Simulation summary

We ran transition-state theory on r²SCAN+rVV10 on HfCl4 adsorbed on a full inhibitor layer of 1,2-ethanedithiol (bound by ethanedithiol + OH* → C2H5S2* + H2O; 3.3 per nm²) on amorphous HfO2 with 6.7 OH per nm² (1.19 nm² cell) (remark: not checked against measurements; one patch of a glass that a learned potential made; with estimated vibrations) and found that its Arrhenius parameter Ea of molecular desorption at 250 °C is 1.13 eV, its log10 of the attempt frequency for molecular desorption in s⁻¹ at 250 °C is 18.2, its log10 of the first-order rate constant for molecular desorption in s⁻¹ at 150 °C is 4.8, its log10 of the first-order rate constant for molecular desorption in s⁻¹ at 250 °C is 7.4 and its log10 of the first-order rate constant for molecular desorption in s⁻¹ at 350 °C is 9.1.
When bis(ethylbenzene)molybdenum adsorbed on pristine Cu(111) (cell footprint 1.48 nm²) is calculated with transition-state theory on optB88-vdW//r²SCAN+rVV10 (remark: not checked against measurements; a structure isn't fully relaxed; crowded by its periodic images; the adsorbed molecule is an ion), the Arrhenius parameter Ea of molecular desorption at 250 °C is 1.49 eV, the log10 of the first-order rate constant for molecular desorption in s⁻¹ at 150 °C is -0.2, the log10 of the first-order rate constant for molecular desorption in s⁻¹ at 250 °C is 3.3, the log10 of the first-order rate constant for molecular desorption in s⁻¹ at 350 °C is 5.6 and the log10 of the first-order rate constant for molecular desorption in s⁻¹ at 450 °C is 7.2.
When (cyclopentadienyl)tris(dimethylamido)zirconium adsorbed on a full inhibitor layer of (dimethylamino)trimethylsilane (bound by SiMe3(NMe2) → SiC5H14N* + ½ H2; 2.0 per nm²) on pristine W(110) (cell footprint 1.48 nm²) is calculated with transition-state theory on r²SCAN+rVV10 (remark: not checked against measurements; with estimated vibrations), the Arrhenius parameter Ea of molecular desorption at 250 °C is 0.66 eV, the log10 of the attempt frequency for molecular desorption in s⁻¹ at 250 °C is 19.0, the log10 of the first-order rate constant for molecular desorption in s⁻¹ at 150 °C is 11.2 and the log10 of the first-order rate constant for molecular desorption in s⁻¹ at 250 °C is 12.7.
We ran transition-state theory on optB88-vdW//r²SCAN+rVV10 on RuO4 adsorbed on a full inhibitor layer of 1-octanethiol (bound by OctSH → C8H17S* + ½ H2; 5.7 per nm²) on pristine Ru(0001) (cell footprint 1.57 nm²) (remark: not checked against measurements; it binds more strongly between the inhibitors; the adsorbed precursor is ionized, so this holds only at about one per cell; with estimated vibrations) and found that its Arrhenius parameter Ea of molecular desorption at 250 °C is 0.67 eV, its log10 of the first-order rate constant for molecular desorption in s⁻¹ at 150 °C is 7.4, its log10 of the first-order rate constant for molecular desorption in s⁻¹ at 250 °C is 9.0 and its log10 of the first-order rate constant for molecular desorption in s⁻¹ at 350 °C is 10.0.